transition-state theory on HSE06-D3(BJ)//r²SCAN+rVV10 gives the reaction O-Mn(iPr-amd)* + NH3 → O-Mn(NH2)* + HiPr-amd (co-reactant's ligand exchange; following O-H* + Mn(iPr-amd)2 → O-Mn(iPr-amd)* + HiPr-amd; the grafted Mn is bonded to one O and one OH of the surface; iPr-amd = N,N'-diisopropylacetamidinato) on hydroxylated (101) surface of α-cristobalite SiO$_2$, 4.9 OH nm⁻², all single silanols (cell cross-section 1.63 nm² parallel to the surface) (remark: r2SCAN+rVV10 missed its lab check on barriers; a barrierless path may exist) a log10 of the gas-surface reaction rate in s⁻¹ per free site at a reactant gas pressure of 1 Torr and 200 °C of 1.3, a log10 of the gas-surface reaction rate in s⁻¹ per free site at a reactant gas pressure of 1 Torr and 300 °C of 1.4, a log10 of the gas-surface reaction rate in s⁻¹ per free site at a reactant gas pressure of 1 Torr and 400 °C of 1.5, a log10 of the rate constant in s⁻¹ from the adsorbed state at 100 °C of 1.2, a log10 of the rate constant in s⁻¹ from the adsorbed state at 200 °C of 3.5 and a log10 of the rate constant in s⁻¹ from the adsorbed state at 300 °C of 5.0.
r²SCAN ΔSCF on r²SCAN+rVV10 geometries gives a C atom (in C2H5; bonded to 3 H and C) of reacted GaEt3 (split into C4H10Ga (on O) and C2H5CuO (with CuO from the slab, with no bond to the surface)) on bare Cu$_2$O (111) substrate (areal coverage of 0.81 per square nanometer) (remark: its lab check passed, but had no case like this; another termination may be more stable; the surface is metastable, as it has a lower form; includes a rearrangement of the slab; other products may be lower) a C 1s binding energy (referenced to the vacuum level of the adsorbate-free surface, calibrated to one measured line) of 289.60 eV.
PBEsol+SOC + Landauer transport gives Ni at the symmetric Σ9 (114)[1$\bar{1}$0] tilt GB in W (bcc) (substitutional at W site, 2.35 solute atoms/nm²) (remark: the same calculation in r2SCAN missed its lab check on pure metals' clean boundaries; the functionals differ widely on the added resistance; may not be converged) an impurity-induced excess boundary resistance (resistance × area) of -0.070 fΩ m², a Sharvin-corrected specific resistance of 1.53 fΩ m², an average reflection probability R of 55.2 % and an area-normalized Landauer conductance of 0.3616 ×10¹⁵ S/m².
r²SCAN on r²SCAN+rVV10 geometries gives a surface Hf atom (bonded to 8 O; 2.2 Å below the adsorbate-free surface's top heavy atom) beside reacted XeF2 (split into Xe (with no bond to the surface) and 2 × F (on Hf)) on hydroxylated monoclinic ($\bar{1}$11) HfO$_2$ with surface densities of 2.3 × 10¹⁴ cm⁻² terminal OH, 2.3 × 10¹⁴ cm⁻² bridging OH and 2.3 × 10¹⁴ cm⁻² H$_2$O (areal coverage of 0.76 per square nanometer) (remark: other products may be lower) an initial-state Bader charge of Hf (no core hole) of 2.67 e and an atoms-in-molecules (AIM) charge on Hf with the core vacancy present and its charge counted of 2.82 e.
HSE06 on r²SCAN geometries gives Si$_3$Ge (P-4m2) doped with bismuth to 3.8×10²⁰ cm⁻³ (3.12% of the germanium sites) (long-range-ordered alloy, regularly spaced neutral dopants, constrained to the pristine r2SCAN cell, no SO coupling) (remark: not checked against measurements) a number of conduction-band electrons per donor of 1 and a theoretical host E$_g$ without dopants of 0.905 eV.
optB86b-vdW gives bilayer In$_2$Te$_3$ in the α-In$_2$Se$_3$ structure with oppositely polarized layers (tetrahedral sides inward, AcBbA BcCaB stacking) (stacking written from the bottom layer up, anion sites capitalized) (remark: not checked against measurements; a layer's own planes slip at some shifts, so it may keep its form only by symmetry) a Δφ (electrostatic potential in vacuum, above minus below) of -43.2 mV, an interlayer shear mode of rigid layers of 11.3 cm-1, an interlayer breathing mode frequency in the rigid-layer approximation of 18.4 cm-1 and a ⟨φ⟩_top − ⟨φ⟩_bottom (layer averages of the electrostatic potential at the atoms) of -44.4 mV.
harmonic transition-state theory on r²SCAN+rVV10//rev-vdW-DF2 predicts that the decomposition of SiH$_2$I$_2$* to SiHI$_2$* + H* over silicon-terminated CoSi$_2$(111) with preadsorbed chlorine (9.0 atoms/nm²) (1.12 nm² of surface per periodic cell) (remark: the same calculation in rev-vdW-DF2 missed its lab check on clean surfaces' barriers; the surface itself rearranges; the layer rearranges into a higher form than its reference, and a lower one may exist; may include a further rebuilding of the surface) has a 200 °C forward rate constant, log10(k/s⁻¹) of -15.1, a 300 °C forward rate constant, log10(k/s⁻¹) of -10.2, a 400 °C forward rate constant, log10(k/s⁻¹) of -6.7, a log10 of the site-normalized backward rate constant in s⁻¹ at unit coverages, 300 °C of -3.2 and a log₁₀ of the reaction probability per gas-surface collision at 300 °C, without blocking by the layer of -23.9.
rev-vdW-DF2 gives Al/Ru-terminated RuAl(110): AlH$_2$(N(CH$_3$)$_2$)* -> AlH$_2$* + N(CH$_3$)$_2$* (remark: this method puts whole depositions too far uphill) a Δ$_r$E for separately adsorbed species of 0.89 eV.
RPBE//r²SCAN+rVV10 gives the reaction Mg(PF3)* + 2 Cl* → Mg vacancy + MgCl2(PF3)(g) at a top Mg atom (originally bonded to 5 Cl) on (10$\bar{1}$4) MgCl$_2$ surface (simulation cell with a 1.56 nm² cross-section parallel to the surface) (remark: not checked against measurements) an E$_{des}$(etch product) of 1.81 eV.
rev-vdW-DF2 predicts that an ordered monolayer of the sulfonic acid C12H26O3S (R-SO3H → RSO3* + H*, R = dodecyl, H* on a surface anion) on pristine (0001) surface of hexagonal La$_2$O$_3$ (remark: this kind of calculation missed its lab check; at one density or more, includes a rearrangement of the surface) has a surface density that minimises the energy per adsorbed molecule (2.99, 3.74 and 4.99 compared) of 3.74 molecules/nm².
PBEsol on HSE06 geometries predicts that a defect pair of a substitutional Bi dopant and a substitutional C dopant (Bi$_\text{Ge}$–C$_\text{Ge}$) in germanium-I (at the measured lattice, charge 0, spin 1/2, about C3v symmetry, nucleus: C with 3 Ge at 2.03 to 2.04 Å and 1 Bi at 2.56 Å, part of the defect and with the most spin) has an isotropic ¹³C hyperfine coupling constant of 118 MHz, a dipolar part of the ¹³C hyperfine interaction, (A∥ − A$_{iso}$)/2 of 19.4 MHz and a net spin within the atom's Voronoi cell of 0.233 electrons.
r2SCAN predicts that Os$_\text{i}$ migration in niobium(III) nitride (NbN) [No. 187] has a Bader atomic charge of osmium in the transition-state configuration of -0.54 e, an Os magnetic moment at the saddle point of 0 μB, a relaxation volume ΔV$_{rel}$ at the transition state of 25.1 Å^3, a minimum Os-N distance at the transition state of 2.02 Å and a minimum Os-Nb distance at the transition state of 2.34 Å.
rev-vdW-DF2 predicts that chd* → cyclo[CH$_2$CHCHCHCHCH]* + H* on Mo(110) with 10.7 O nm⁻² preadsorbed (1.12 nm² cell, chd: 1,3-cyclohexadiene) (remark: this method missed its lab check on clean surfaces' barriers; the layer has a lower arrangement that the search missed; the layer rearranges into a higher form than its reference, and a lower one may exist; any barrier to entering the layer is left out) has an energy of the activated complex relative to the reactant in the gas phase of -1.77 eV.
optB88-vdW//rev-vdW-DF2 gives the surface reaction HfF$_4$* + SiCl$_3$* → HfF$_3$* + SiCl$_3$F* on an Si-terminated (210) slab of HfSi (axes b < c < a) (remark: this method puts whole depositions too far uphill) a Δ$_r$E for separately adsorbed species of 2.24 eV.
HSE06 on r²SCAN geometries gives an O atom (bonded to 3 In and 1 Zn; 3.86 Å from the defect) at an O vacancy (charge +2; the missing O was bonded to 3 In; nearest metals In at 1.9 Å, In at 2.0 Å, In at 2.2 Å, In at 3.7 Å and In at 3.9 Å) in amorphous oxide of In and Zn in the atomic ratio 5:1 (remark: such values missed their lab check; a learned potential made the glass) a NQCC C_Q for ¹⁷O of -3.25 MHz.
RPBE//r²SCAN+rVV10 gives the reaction GaBr* + F* + HBr(g) → GaBr2* + HF(g) at the added Ga atom (originally bonded to 6 F) on GaF$_3$(01$\bar{1}$2) with one added GaF$_3$ unit (simulation cell with a 2.01 nm² cross-section parallel to the surface) (remark: not checked against measurements; a state may be metastable) a reaction energy of ligand uptake of -0.20 eV.